DFT results

* Au4CoCuSn2 (space group I4mm): PBE total magnetic moment per atom 0.17 Bohr magnetons per atom
* Ga$_3$FeO$_6$ (space group R3): PBE+U total magnetic moment per atom 0.50 Bohr magnetons per atom
* TiFeS2 (space group P-3m1), (10-10) surface, 8.7 Å film: vdW-DF2 (remark: doubtful) total magnetic moment per atom 0.57 Bohr magnetons per atom
* VNbO4 (space group I-4m2), (100) surface, 7.8 Å film: r²SCAN total magnetic moment per atom 0.33 Bohr magnetons per atom
* Mg$_3$CoSi$_2$O$_8$ (space group Pmc2$_1$): PBEsol total magnetic moment per atom 0.21 Bohr magnetons per atom
* Mn$_9$Cu$_3$C$_2$N (space group P$\bar{3}$m1): PBEsol total magnetic moment per atom 1.30 Bohr magnetons per atom
* AlCo3 (space group Pm-3m): LDA total magnetic moment per atom 0.32 Bohr magnetons per atom
* B2 CoFe (space group Pm-3m): PBEsol total magnetic moment per atom 2.26 Bohr magnetons per atom [observed: saturation moment per atom = 2.4 μB (nearly complete atomic order)]
* CoCu2 (space group C2/m), (100) surface, 6.1 Å film: PBE total magnetic moment per atom 0.50 Bohr magnetons per atom
* BaCo$_2$As$_2$ (space group I4/mmm): PBEsol total magnetic moment per atom 0.02 Bohr magnetons per atom
* Co (space group Fm-3m), (311) surface, 10.4 Å film: PBEsol total magnetic moment per atom 1.67 Bohr magnetons per atom
* Ti$_2$AlGaO$_6$ (space group R3): PBE total magnetic moment per atom 0.20 Bohr magnetons per atom